crystal & space group & case & theory & remark & result \\
\hline
bare Rh(111) surface & - & Cl atom (in BCl2; bonded to B, and to Rh of the surface; one of 2 alike) of reacted BCl3 (split into BCl2 (on Rh) and Cl (on Rh)), coverage 1.01 per nm² & RPBE ΔSCF on r2SCAN+rVV10 geometries & not checked against measurements; other products may be lower & core-level Cl 2p3/2 binding-energy shift (relative to Cl bonded to B in gaseous BCl3, after adding the adsorbate-free surface's work function) -2.95 eV \\
the aqueous oxidation of the Si-C bond of Si(OH)3-CH2SiH3 (a cluster model of SiC or SiCO) by HO2⁻ & - & 3 further explicit waters, etchant at 1 mol/L, multistep oxidation & r2SCAN-D4/SMD//B3LYP-D4 & this method missed its lab check; the change with temperature is unreliable & log10 of the Eyring rate per bond in s⁻¹ (80 °C, 1 mol/L of etchant) 1.6 \\
InAl$_{7}$N$_{8}$ & Cm, monoclinic & H at an interstitial site, an ordered alloy & HSE & a lower state may be missing; the host's gap may be too narrow & transition level above valence band (+1/-1) 3.20 eV; transition level below conduction band (+1/-1) 1.35 eV \\
gas-phase reaction Si(nPr)4 → SiH(nPr)3 + propene & - & - & transition-state theory on PBE0-D3(BJ) & not checked against measurements & log10 of the high-pressure rate constant in s⁻¹ (200 °C) -24.0; log10 of the high-pressure rate constant in s⁻¹ (300 °C) -17.4; log10 of the high-pressure rate constant in s⁻¹ (400 °C) -12.7 \\
Ti–O bond cleavage in Ti(OH)$_{3}$-OTi(OH)$_{3}$ (a cluster model of TiO$_{2}$) by HF$_{2}$⁻ in aqueous solution & - & 3 further explicit waters, etchant at 1 mol/L, a path on which the metal first binds the new group & ωB97M-V/SMD//B3LYP-D4 & this method missed its lab check; includes the metal's uptake of water; the metal may hold too few waters; forms with a further bridge, which can be much lower, were left out & electronic energy of the third intermediate relative to the separated reactants (with the bond whole and a new group other than water on the metal) -128.3 kJ/mol; electronic energy of the fourth transition state relative to the separated reactants (Ti-O breaks) -105.0 kJ/mol; electronic energy of the product complex relative to the separated reactants -116.1 kJ/mol \\
hydroxylated α-Al2O3(0001), with 15.3 bridging OH per nm² & - & surface O atom (bonded to H, and to Sn of the adsorbate; 3.2 Å above the adsorbate-free surface's top heavy atom) beside reacted SnF4 (split into F3HOSn (with OH from the slab, on O) and F (on Al)), coverage 0.73 per nm² & r2SCAN+rVV10 & other products may be lower & bond length O-H 0.96 Å; bond length O-Sn (to the adsorbate) 1.94 Å \\
loss of the cyclo-CCHCHCHCH ligand from Ru(cyclo-CCHCHCHCH)(C$_{2}$H$_{5}$)(CO)$_{2}$* to the Ru(10$\bar{1}$5) surface, leaving Ru(C$_{2}$H$_{5}$)(CO)$_{2}$* & - & - & harmonic transition-state theory on rev-vdW-DF2 & this method missed its lab check on barriers & log10 of the forward rate constant in s⁻¹ (200 °C) 4.8; log10 of the forward rate constant in s⁻¹ (300 °C) 6.4; log10 of the forward rate constant in s⁻¹ (400 °C) 7.5; log10 of the backward rate constant in s⁻¹ (300 °C, per site at unit coverages) -0.8 \\
pristine MgO(100) after adsorption of 8.5 HF/nm² & - & 1.41 nm² cell & r2SCAN+rVV10 & a rebuilt layer, which a real surface needn't reach & highest occupied level of the slab's upper half (relative to vacuum) -5.61 eV; lowest unoccupied level of the slab's upper half (relative to vacuum) -0.82 eV \\
gas-phase reaction CoCp2 + H2O → CoCp(OH) + CpH & - & - & PBE0-D3(BJ) & a ground state's spin is unsure & magnitude of the transition state's imaginary frequency 1075 cm-1; O-H distance in the transition state (breaking bond) 1.349 Å; Co-C distance in the transition state (breaking bond) 3.049 Å; C-H distance in the transition state (forming bond) 1.291 Å; Co-O distance in the transition state (forming bond) 1.869 Å \\
Mo(110), with half a layer of O in threefold hollows (2×1) & - & reaction SiMe3(NMe2) → SiMe3* + NMe2* (dissociative adsorption), 1.12 nm² cell & r2SCAN+rVV10 & - & zero-point correction to the activation barrier (from the adsorbed state) -0.03 eV; zero-point correction to the transition-state energy (relative to the separated reactants) -0.04 eV; zero-point correction to the adsorption energy before reaction -0.02 eV; zero-point correction to the reaction energy (from the separated reactants to the product) -0.01 eV \\
4H-SiC & P63mc & Au on C's site, on the 2b site with 4 Si neighbours at a mean 1.88 Å & r2SCAN with HSE06 band edges & a further charge may be stable & highest stable charge 3 e; lowest stable charge -1 e \\
zinc-blende gallium arsenide & F$\bar{4}$3m, cubic & Sr on the Ga site, charge -1, Sr relaxed off the site & GGA-PBEsol & from a small supercell, whose images affect the defect strongly & distance from Sr to As (the 3 nearest As among the neighbors of Sr and of its starting site) 2.89 Å; distance from Sr to As (the 4th nearest As among the neighbors of Sr and of its starting site) 2.92 Å \\
β-Si3N4 & P63/m & Pt on Si's site, charge -4, Pt relaxed off the site, no free-carrier scattering, 1e20 defects/cm³, averaged over directions & r2SCAN + T-matrix and Boltzmann transport & this method missed its lab check on dopants that give free carriers; the defect's scattering is probably a little low; this method makes the pure crystal's conductivity far too high & lattice thermal conductivity at 200 K 53.2 W/(m K); lattice thermal conductivity at 400 K 37.7 W/(m K); lattice thermal conductivity at 600 K 30.4 W/(m K) \\
Ga$_{2}$O$_{3}$ (amorphous) & - & O atom (neighbours Ga at 1.85 Å (which has 4 O), Ga at 1.88 Å (5 O), Ga at 1.93 Å (3 O); 3.13 Å from the defect) at an O vacancy holding one H (charge 0; as H on metal; the missing O was bonded to 3 Ga; nearest metals Ga at 1.8 Å, Ga at 2.2 Å, Ga at 2.2 Å, Ga at 3.0 Å and Ga at 3.2 Å) & HSE06 on r2SCAN geometries & not checked against measurements; a learned potential made the glass; this form is never the stable one in HSE06 & isotropic ¹⁷O hyperfine coupling -97.0 MHz; principal ¹⁷O hyperfine value (smallest in size) -83.0 MHz; principal ¹⁷O hyperfine value (middle in size) -84.0 MHz; principal ¹⁷O hyperfine value (largest in size) -123 MHz \\
a-InGaZnO (In:Ga:Zn = 4:1:1) & - & O atom (bonded to 3 In and 1 Ga at 1.94 to 2.25 Å), defect-free, quenched sample 1 & LAK on r2SCAN geometries & such values missed their lab check; a learned potential made the glass & quadrupole coupling C_Q of ¹⁷O 1.56 MHz \\
bare NiSi(010), in the setting Pnma, whose b is the shortest axis & - & Cl atom (bonded to Si of the surface; one of 2 alike) of reacted TaCl5 (split into Cl3Ta (on Ni and Si) and 2 × Cl (on Si)), coverage 0.89 per nm² & r2SCAN on r2SCAN+rVV10 geometries & the thin slab distorts; the surface is metastable, as it has a lower form; other products may be lower & Bader charge of Cl (ground state) -0.76 e; Bader charge of Cl (with the core hole, counting its charge) -0.08 e; adsorbate's gain of Bader electrons with the core hole (which overstates the charge transfer) 0.46 \\
clean Ge(001)-2×1, strained by −3.0% in its plane & - & reaction SiH2Cl2(g) → SiHCl2* + H* (dissociative adsorption) at the two atoms of one dimer (bare Ge and bare Ge), 2.41 nm² cell & rev-vdW-DF2//r2SCAN+rVV10 & not checked against measurements & adsorption energy before reaction (negative if bound) -0.38 eV; reaction energy (from the separated reactants to the product) -1.37 eV \\
gaseous TeMe(CF3) & - & name: methyl(trifluoromethyl)tellurium & ωB97X-D3(BJ) & - & shortest Te-C distance (center to ligand) 2.124 Å; longest Te-C distance (center to ligand) 2.151 Å; C-Te-C angle 92 degrees \\
dissociative electron attachment to gas-phase BH(NH$_{2}$) forming NH$_{2}$⁻ and BH & - & - & PBE0-D3(BJ)//ωB97X-D3(BJ) & not checked against measurements & thermochemical threshold energy at 0 K 4.80 eV \\
electron-attachment-induced cleavage of vapor-phase IrO$_{2}$Cl$_{2}$ into neutral IrOCl$_{2}$ and the atomic oxygen anion & - & - & PBE0-D3(BJ)//ωB97X-D3(BJ) & not checked against measurements & thermochemical threshold energy at 0 K 1.73 eV \\
bare (110) face of RuAl & - & Ti atom (bonded to 4 N, and to Al of the surface) of intact adsorbed Ti(NMe2)4, coverage 1.00 per nm² & r2SCAN on r2SCAN+rVV10 geometries & - & Bader charge of Ti (ground state) 1.93 e; Bader charge of Ti (with the core hole, counting its charge) 1.57 e; adsorbate's gain of Bader electrons with the core hole (which overstates the charge transfer) 1.01 \\
amorphous TiO2 with 4.1 OH per nm² & - & reaction O-H* + HfCp(OMe)3 → O-Hf(OMe)3* + CpH (HfCp(OMe)3 = (cyclopentadienyl)trimethoxohafnium), 1.46 nm² cell, gas at 10 Pa & transition-state theory on HSE06-D3(BJ)//r2SCAN+rVV10 & r2SCAN+rVV10 missed its lab check on sticking probabilities; a higher saddle may lie on the way; one patch of a glass that a learned potential made; with estimated vibrations & log10 of the rate constant of the reaction from the adsorbed state in s⁻¹ (250 °C) 4.0 \\
the gas-phase dissociative electron attachment e⁻ + MoCp2Br → MoCp2 + Br⁻ & - & - & ωB97M-V//ωB97X-D3(BJ) & not checked against measurements & thermochemical threshold energy at 0 K -0.36 eV \\
second transition state in the aqueous cleavage of the Si-N bond of Si(CH3)3-NHSiH3 (a cluster model of SiCN) by acid hydrolysis with H3O⁺ & - & 3 further explicit waters, etchant at 1 mol/L, associative path; at this point: Si-N breaks & B3LYP-D4/C-PCM & - & Si-N distance (bond to the leaving group) 2.570 Å; magnitude of the imaginary frequency 63 cm-1 \\